1. ZnRuSc2 [#225]: r²SCAN volume 17.2 Å3/atom
2. Tl4UTe5 [I4/m]: r²SCAN+rVV10 volume 34.4 Å3/atom
3. SnCo2Zr2 [#127]: r²SCAN volume 17.4 Å3/atom
4. Ni12TiSi3 [#123]: r²SCAN volume 10.6 Å3/atom